Calculated properties

Calculations on a substitutional sulfur impurity at the silicon site (S_Si) in 4H-SiC (global-minimum configuration found for each charge state) with HSE (remark: not checked against measurements) yield a formation energy change ΔE_form of the defect in charge state 0 for a -1.5% hydrostatic change in cell volume of 78 meV, a formation energy change ΔE_form of the defect in charge state 0 for a +1.5% hydrostatic change in cell volume of -81 meV, an E_form(ε_biax = +2%) − E_form(ε_biax = 0), (001) plane, q = 0 of -384 meV, an E_form(ε = -1%) − E_form(ε = 0), uniaxial σ ∥ [100], q = 0, lowest-energy orientation of -23 meV and an E_form(ε = +1%) − E_form(ε = 0), uniaxial σ ∥ [100], q = 0, lowest-energy orientation of -126 meV.
Calculations on interstitial N in diamond cubic Si in Fd-3m (in its lowest form at each charge) with HSE yield a ΔE^f (q = -1, E_F = E_v, hydrostatic, ΔV/V_0 = -1.5%) of 92 meV, a ΔE^f (q = -1, E_F = E_v, hydrostatic, ΔV/V_0 = +1.5%) of -94 meV, a formation energy shift for q = -1 at E_F = E_V under +2% in-plane biaxial strain on (001), energetically preferred orientation of -334 meV, a strain-induced shift in formation energy for the lowest-energy defect orientation, uniaxial stress along [110], -1% strain, q = -1, E_F = E_VBM of -99 meV and a strain-induced shift in formation energy for the lowest-energy defect orientation, uniaxial stress along [110], +1% strain, q = -1, E_F = E_VBM of -138 meV.
With HSE, we obtain for La on Hf's site in HfO2 in Pca21 (in its lowest form at each charge) (remark: not checked against measurements) a ΔE^f (q = -1, E_F = E_v, hydrostatic, ΔV/V_0 = -1.5%) of 304 meV, a ΔE^f (q = -1, E_F = E_v, hydrostatic, ΔV/V_0 = +1.5%) of -290 meV, a strain-induced shift in formation energy under -2% in-plane biaxial strain on (001), q = -1, E_F = E_VBM of 532 meV, a strain-induced shift in formation energy under +2% in-plane biaxial strain on (001), q = -1, E_F = E_VBM of -506 meV, a ΔE^f (q = -1, E_F = E_v, σ ∥ [100], ε = -1%) of 59 meV and a ΔE^f (q = -1, E_F = E_v, σ ∥ [100], ε = +1%) of -56 meV.